monoclinic HfO2(001) slab supported on non-crystalline SiO2, Hf atom (bonded to 5 O at 1.96 to 2.40 Å; 1.8 Å from the defect's centre; 1.3 Å into the monoclinic HfO2 from the interface) at an O vacancy (charge -2; 2.5 Å into the monoclinic HfO2 from the interface) in a stack by hybrid DFT (HSE06) (remark: one small model of the interface) -> intrinsic-atomic-orbital (IAO) charge of Hf (ground state) 1.03 e
a-HfO2 on a-InGaZnO4, Hf atom (bonded to 6 O at 1.99 to 2.23 Å; 5.5 Å from the defect's centre; 1.0 Å into the amorphous HfO2 from the interface) at a Ga vacancy with added 2 H (charge -1; 4.0 Å into the amorphous InGaZnO4 from the interface) in a stack by hybrid DFT (HSE06) (remark: one small model of the interface; includes a wider rearrangement of the stack; the passivant doesn't stay bonded at the defect) -> intrinsic-atomic-orbital (IAO) charge of Hf (ground state) 1.54 e